First-principles data

Calculations on gaseous Ga(PH2)F2 with ωB97X-D3(BJ) yield a magnitude of the dipole moment of 3.04 D.

With ωB97X-D3(BJ), we obtain for gaseous TaH3Br2 a magnitude of the dipole moment of 1.37 D.

With rev-vdW-DF2, we obtain for gaseous Hf2(acac)2(OiPr)6 (from the crystal with space group P-1, 1 formula unit per primitive cell, hypothetical packing copied from the Zr analogue) a dipole moment magnitude of 0.00 D, a lowest normal-mode frequency (harmonic) of 15 1/cm, an average length of the Hf–O bonds of 2.083 Å and an average distance between bridged Hf atoms of 3.441 Å.

With ωB97X-D3(BJ), we obtain for gaseous ScH(Me-amd)Cp (Me-amd: N,N'-dimethylacetamidinate) a magnitude of the dipole moment of 4.74 D.

With ωB97M-V without VV10//ωB97X-D3(BJ), we obtain for gaseous RhCp(vtms)(CO) (name: carbonyl(cyclopentadienyl)(vinyltrimethylsilane)rhodium) a permanent electric dipole moment of 1.53 D.

Calculations on gaseous MoH(CH2CHCHCH2)2(CH3) with ωB97X-D3(BJ) yield a magnitude of the dipole moment of 0.85 D.

With ωB97X-D3(BJ), we obtain for gaseous Ti(N(CH3)2)(CH3O)Cl2 a magnitude of the dipole moment of 4.16 D.

With rev-vdW-DF2, we obtain for gaseous Ti(C5H4tBu)(C5H7N2)Cl2 (C5H7N2 has SMILES Cc1cc(C)[n-]n1) (from the crystal with space group P-1, 2 formula units per primitive cell) a dipole moment magnitude of 5.40 D, a lowest normal-mode frequency (harmonic) of 16 1/cm, an average length of the Ti–Cl bonds of 2.272 Å, an average length of the Ti–N bonds of 2.037 Å and an average length of the Ti–C bonds of 2.380 Å.

With ωB97X-D3(BJ), we obtain for gaseous Mg(CH3O)Cp a magnitude of the dipole moment of 1.11 D.

Calculations on gaseous Ti(NH2)F3 with ωB97X-D3(BJ) yield a magnitude of the dipole moment of 2.88 D.

Calculations on gaseous Ta(OH)4I with ωB97X-D3(BJ) yield a magnitude of the dipole moment of 1.51 D.

Calculations on gaseous V(OH)(OEt)3 (name: triethoxo(hydroxo)vanadium) with ωB97M-V without VV10//ωB97X-D3(BJ) yield a permanent electric dipole moment of 1.90 D.

Calculations on gaseous Zr(N(CH3)2)3(CH3O) with ωB97X-D3(BJ) yield a magnitude of the dipole moment of 0.29 D.

Calculations on gaseous WH(CH3C(O)O)Cp2 with ωB97X-D3(BJ) yield a magnitude of the dipole moment of 3.09 D.

Calculations on gaseous RhH(CH2CHCH2)(GeH3)(CO)2 with ωB97X-D3(BJ) (remark: a species has a lower, rearranged form) yield a magnitude of the dipole moment of 2.97 D.

With ωB97X-D3(BJ), we obtain for gaseous Ni(Me-amd)(NH2NH) (Me-amd: N,N'-dimethylacetamidinate) a magnitude of the dipole moment of 1.94 D.